Calculated properties

Q: What does r2SCAN meta-GGA give for an H atom (of a hydroxyl; nearest O at 0.985 and 1.79 Å; its O has Ga at 1.85 Å (which has 4 O), Ga at 2.16 Å (5 O)) at an O vacancy holding two H (charge +2; as one H on metal and a hydroxyl; the missing O was bonded to 3 Ga; nearest metals Ga at 1.8 Å, Ga at 1.8 Å, Ga at 2.6 Å, Ga at 3.1 Å and Ga at 3.5 Å) in amorphous Ga2O3 (remark: such values missed their lab check, which had only other elements; a learned potential made the glass)?
A: The C_Q(²H) is 0.229 MHz and the quadrupolar asymmetry parameter η_Q is 0.11.

Q: What does HSE06 on r²SCAN geometries give for an H atom (of a hydroxyl; nearest O at 0.981 and 1.88 Å; its O has In at 2.08 Å (which has 4 O), In at 2.15 Å (5 O)) at an O vacancy holding two H (charge +2; as one H on metal and a hydroxyl; the missing O was bonded to 4 In; nearest metals In at 2.3 Å, In at 2.3 Å, In at 2.3 Å, In at 2.6 Å and Ga at 3.6 Å) in reduced-density amorphous InGaZnO4 (ρ = 5.53 g cm⁻³) (remark: such values missed their lab check, which had only other elements; a learned potential made the glass)?
A: The C_Q(²H) is 0.248 MHz and the quadrupolar asymmetry parameter η_Q is 0.06.